Calculated properties

Within r2SCAN+rVV10, orthorhombic Ag3SbCl8 (No. 21) is found to have a ΔHf of -0.75 eV/atom. HfS2 (R-3m) was studied in hybrid DFT (HSE06), where its theoretical band gap equals 1.78 eV. As measured, HfS2 (P-3m1) has a band gap of 1.96 eV (n-type). Within hybrid DFT (HSE06), orthorhombic Ba2AlSbSe5 (No. 36) is found to have a theoretical band gap of 1.92 eV. Within r2SCAN+rVV10, Tl5GaBr6 (C2/m) is found to have a principal component of the electric field gradient at the gallium site of 0.68 ×10²¹ V/m², a Ga quadrupolar asymmetry parameter ηQ of 0.04, an unsigned quadrupole coupling constant (QCC) of Ga of 2.82 MHz and a max. NQR freq. (Ga) of 1.41 MHz. Sc2Pt4AlGe (Amm2) was studied in DFT (r2SCAN), where its unsigned quadrupole coupling constant (QCC) of Ge equals 31.4 MHz and its max. NQR freq. (Ge) equals 5.18 MHz. tetragonal Li3Pt2P (No. 141) was studied in DFT (r2SCAN), where its Pt 5d orbital occupancy per atom equals 9.1, its centroid of the occupied Pt 5d PDOS (EF = 0) equals -3.44 eV, its P 3p orbital occupancy per atom equals 4.0 and its centroid of the occupied P 3p PDOS (EF = 0) equals -4.30 eV. orthorhombic NaTa3O8 (No. 72) was studied in DFT (r2SCAN), where its mh* along c equals 0.53 m₀, its b-axis hole effective mass equals 5.6 m₀ and its effective hole mass parallel to a equals 5.8 m₀. monoclinic C5H12ClNO (No. 14) was studied in r2SCAN+rVV10, where its C 2p orbital occupancy per atom equals 2.9, its carbon 2p band centre (filled states only, valence band top at zero) equals -4.78 eV, its H 1s orbital occupancy per atom equals 0.7, its hydrogen 1s band centre (filled states only, valence band top at zero) equals -5.22 eV, its O 2p orbital occupancy per atom equals 5.0 and its oxygen 2p band centre (filled states only, valence band top at zero) equals -3.44 eV. Within DFT (r2SCAN), Pd7InP2Te2 (I4/mmm) is found to have a ΔHf of -0.47 eV/atom. Within DFT (r2SCAN), monoclinic Gd3Si2S8At (No. 15) is found to have a closest Si–S contact distance of 2.11 angstrom, a closest Gd–S contact distance of 2.86 angstrom and a closest Gd–At contact distance of 3.24 angstrom. Within DFT (r2SCAN), Co2GeP (P21/c) is found to have a real part of the dielectric constant at a wavelength of 633 nm of 4.3 and an imaginary relative permittivity (2nk) at 633 nm of 22. Within DFT (r2SCAN), orthorhombic LaPdAg (No. 51) is found to have an average net Bader charge per La atom of 1.54 e, an average net Bader charge per Pd atom of -0.97 e and an average net Bader charge per Ag atom of -0.57 e. Within DFT (r2SCAN), tetragonal RbKNpO4 (No. 107) is found to have an abs(m_spin) on Np (SOC) of 0.88 μ_B. NaHg2O2Cl (P6222) was studied in r2SCAN with spin–orbit coupling, where its spin-orbit-induced spin splitting in the valence band equals 7 meV, its coefficient α of the SOC-induced valence-band spin splitting equals 0.13 eV Å and its spin splitting of the conduction band equals 0.00 meV. Within hybrid DFT (HSE06), monoclinic KNaNbF6 (No. 15) is found to have a theoretical band gap of 2.34 eV. Within r2SCAN+rVV10, orthorhombic CsCuPaTe3 (No. 63) is found to have an atomic volume of 35.2 Å³ per atom. Within DFT (r2SCAN), cubic CoIn4 (No. 229) is found to have a closest Co–In contact distance of 2.65 angstrom. Within DFT (r2SCAN), tetragonal V2CoAl (No. 139) is found to have a ΔHf of -0.30 eV/atom. cubic Co4MnSe8 (No. 216) was studied in DFT (r2SCAN), where its Co 3d orbital occupancy per atom equals 7.7, its centroid of the occupied Co 3d PDOS (EF = 0) equals -1.61 eV, its Mn 3d orbital occupancy per atom equals 5.4, its centroid of the occupied Mn 3d PDOS (EF = 0) equals -3.09 eV, its Se 4p orbital occupancy per atom equals 4.4 and its centroid of the occupied Se 4p PDOS (EF = 0) equals -3.43 eV. triclinic MgSb6S8I4 (No. 2) was studied in r2SCAN+rVV10, where its Sb 5s orbital occupancy per atom equals 1.9, its antimony 5s band centre (filled states only, valence band top at zero) equals -8.07 eV, its Sb 5p orbital occupancy per atom equals 2.4, its S 3p orbital occupancy per atom equals 4.6, its sulfur 3p band centre (filled states only, valence band top at zero) equals -2.63 eV and its I 5p orbital occupancy per atom equals 5.3. Within DFT (r2SCAN), tetragonal La6AgGa (No. 139) is found to have a magnetic moment of 0.00 μ_B/atom. tetragonal SrPdAuAl2 (No. 129) was studied in DFT (r2SCAN), where its ε2^inter(0.5 eV) equals 108, its ε2^inter(0.75 eV) equals 51, its ε2^inter(1 eV) equals 38, its ε2^inter(1.25 eV) equals 29, its ε2^inter(1.5 eV) equals 20 and its ε2^inter(2 eV) equals 11. hexagonal YPd3 (No. 194) was studied in DFT (r2SCAN), where its 400–700 nm absorption cross section per volume of a sphere in water in the small-particle limit equals 11 μm²/μm³ and its 700–1350 nm absorption cross section per volume of a sphere in water in the small-particle limit equals 6.1 μm²/μm³. Within DFT (r2SCAN), rhombohedral SrAu2Ga (No. 166) is found to have an Au 5d orbital occupancy per atom of 9.7, a centroid of the occupied Au 5d PDOS (EF = 0) of -4.87 eV, a Ga 4s orbital occupancy per atom of 1.5, a centroid of the occupied Ga 4s PDOS (EF = 0) of -6.56 eV, a Ga 4p orbital occupancy per atom of 2.7 and a centroid of the occupied Ga 4p PDOS (EF = 0) of -3.11 eV.